Calculated properties

| Compound | Space group | Functional | G [GPa] | Young's modulus E [GPa] |
|---|---|---|---|---|
| Ir7Ni | Fm-3m | DFT (r2SCAN) | 209 | 524 |
| SnCa2S4 | I-42d | r2SCAN+rVV10 | 18 | 48 |